Simulation summary

Compound & Symmetry & Method & Result & experiment \\
\hline
Mg$_4$B$_6$O$_{13}$ & I-43m & HSE06 & computed direct gap E$_g$^dir 6.97 eV & - \\
GaSeCl & P3m1 & HSE06+D3 & computed direct gap E$_g$^dir 3.36 eV; mass density 4.02 g/cc & GaSeCl (phase not stated): density = 3.54 g/cm³ \\
CuPt-ordered In$_2$AsP & - & HSE06 & computed direct gap E$_g$^dir 0.83 eV & - \\
CdIn2GeP4 & I-42m & HSE06 & computed direct gap E$_g$^dir 1.52 eV; mass density 4.64 g/cc & - \\